First-principles data

Task: estimate the r²SCAN result for the a-SiO₂/a-HfO₂ heterostructure with a ternary oxide interlayer of 50 cation% Ge and 50 cation% Sr (remark: a learned potential made the glass).
Answer: threshold voltage shift ΔVth -0.640 V, increase in total thickness (Δd) 2.58 Å and formation energy per cation from the crystalline oxide -0.610 eV

Q: What does r²SCAN give for the a-SiO₂/a-HfO₂ heterostructure with a ternary oxide interlayer of 75 cation% Ta and 25 cation% Gd (remark: a learned potential made the glass)?
A: The threshold voltage shift ΔVth is -0.200 V, the increase in total thickness (Δd) is 3.15 Å and the formation energy per cation from the crystalline oxide is 0.027 eV.

Q: What does r²SCAN give for the a-SiO₂/a-HfO₂ heterostructure with a ternary oxide interlayer of 50 cation% Al and 50 cation% Dy (remark: a learned potential made the glass)?
A: The threshold voltage shift ΔVth is -0.203 V, the increase in total thickness (Δd) is 2.23 Å and the formation energy per cation from the crystalline oxide is 0.156 eV.

Task: estimate the r²SCAN result for the a-SiO₂/a-HfO₂ heterostructure with a ternary oxide interlayer of 75 cation% Dy and 25 cation% Lu (remark: a learned potential made the glass).
Answer: threshold voltage shift ΔVth -0.380 V, increase in total thickness (Δd) 2.49 Å and formation energy per cation from the crystalline oxide -0.058 eV

Task: estimate the r²SCAN result for the a-SiO₂/a-HfO₂ heterostructure with a ternary oxide interlayer of 75 cation% Ra and 25 cation% Zr (remark: a learned potential made the glass).
Answer: threshold voltage shift ΔVth -0.770 V, increase in total thickness (Δd) 3.45 Å and formation energy per cation from the crystalline oxide -0.971 eV

Task: estimate the r²SCAN result for amorphous SiO2/HfO2 with an oxide layer of 75% Nd and 25% Ac (remark: a learned potential made the glass).
Answer: threshold voltage shift ΔVth -0.567 V, increase in total thickness (Δd) 2.87 Å and formation energy per cation from the crystalline oxide -0.444 eV

Q: What does r²SCAN give for amorphous SiO2/HfO2 with an oxide layer of 75% Tb and 25% Th (remark: a learned potential made the glass)?
A: The threshold voltage shift ΔVth is -0.458 V, the increase in total thickness (Δd) is 2.76 Å and the formation energy per cation from the crystalline oxide is 0.099 eV.

Q: What does r²SCAN give for the a-SiO₂/a-HfO₂ heterostructure with a ternary oxide interlayer of 75 cation% Al and 25 cation% Eu (remark: a learned potential made the glass)?
A: The threshold voltage shift ΔVth is 0.061 V, the increase in total thickness (Δd) is 2.11 Å and the formation energy per cation from the crystalline oxide is 0.254 eV.

Task: estimate the r²SCAN result for the a-SiO₂/a-HfO₂ heterostructure with a ternary oxide interlayer of 50 cation% Ge and 50 cation% Ho (remark: a learned potential made the glass).
Answer: threshold voltage shift ΔVth -0.225 V, increase in total thickness (Δd) 2.60 Å and formation energy per cation from the crystalline oxide 0.129 eV

Task: estimate the r²SCAN result for the a-SiO₂/a-HfO₂ heterostructure with a ternary oxide interlayer of 75 cation% Zr and 25 cation% Y (remark: a learned potential made the glass).
Answer: threshold voltage shift ΔVth -0.120 V, increase in total thickness (Δd) 2.66 Å and formation energy per cation from the crystalline oxide 0.325 eV

Q: What does r²SCAN give for the a-SiO₂/a-HfO₂ heterostructure with a ternary oxide interlayer of 50 cation% Sr and 50 cation% Tb (remark: a learned potential made the glass)?
A: The threshold voltage shift ΔVth is -0.758 V, the increase in total thickness (Δd) is 2.56 Å and the formation energy per cation from the crystalline oxide is -0.640 eV.

Task: estimate the r²SCAN result for the a-SiO₂/a-HfO₂ heterostructure with a ternary oxide interlayer of 75 cation% Yb and 25 cation% Nd (remark: a learned potential made the glass).
Answer: threshold voltage shift ΔVth -0.315 V, increase in total thickness (Δd) 2.51 Å and formation energy per cation from the crystalline oxide 0.011 eV

Q: What does r²SCAN give for the a-SiO₂/a-HfO₂ heterostructure with a ternary oxide interlayer of 75 cation% Nd and 25 cation% Ta (remark: a learned potential made the glass)?
A: The threshold voltage shift ΔVth is -0.455 V, the increase in total thickness (Δd) is 2.85 Å and the formation energy per cation from the crystalline oxide is -0.311 eV.

Task: estimate the r²SCAN result for the a-SiO₂/a-HfO₂ heterostructure with a ternary oxide interlayer of 75 cation% Ti and 25 cation% B (remark: a learned potential made the glass).
Answer: threshold voltage shift ΔVth -0.142 V, increase in total thickness (Δd) 2.40 Å and formation energy per cation from the crystalline oxide 0.151 eV

Q: What does r²SCAN give for CeO_x-inserted amorphous SiO₂/HfO₂ (remark: a learned potential made the glass)?
A: The threshold voltage shift ΔVth is -0.481 V, the increase in total thickness (Δd) is 2.98 Å and the formation energy per cation from the crystalline oxide is 0.513 eV.

Task: estimate the r²SCAN result for amorphous SiO2/HfO2 with an oxide layer of 75% Ac and 25% Cs (remark: a learned potential made the glass).
Answer: threshold voltage shift ΔVth -0.971 V, increase in total thickness (Δd) 3.51 Å and formation energy per cation from the crystalline oxide -0.854 eV